formula  system  method  remark  Ea(from adsorbed state, 250 °C) in the Arrhenius rate law [eV]  log10 of the forward rate constant from the adsorbed state (s⁻¹) at 250 °C  log10 of the back-reaction rate constant in s⁻¹ at 250 °C  log10 of the reaction probability at 250 °C
methylated amorphous SiO₂ with 2.8 × 10¹⁴ Si-CH₃/cm² and 1.4 × 10¹⁴ OH/cm² (SiOCH model)  reaction O-H* + MoO2Br2 → O-MoO2Br* + HBr, 1.45 nm² slab cell, gas phase at 10 Pa  transition-state theory on optB88-vdW//r2SCAN+rVV10  r2SCAN+rVV10 missed its lab check on sticking probabilities; one patch of a glass that a learned potential made; the slab may have a lower form  0.79  4.6  6.7  -5.6